DFT results

Within optPBE-vdW, the (11-20) surface of Cd3Zn2S2Se3 in R3m (t_film = 4.1 Å) is found to have a VBM depth below vacuum of 6.0 eV.

Within PBEsol, a substitutional Sb impurity at the Bi site (Sb_{Bi}) in Bi2S3O12 in C2/c (1 out of 4) (remark: doubtful: the cell isn't fully relaxed) is found to have a substitutional energy of 0.7 eV.